LaAg3AuIn (R3m) / DFT (PBEsol) / bulk modulus 98 GPa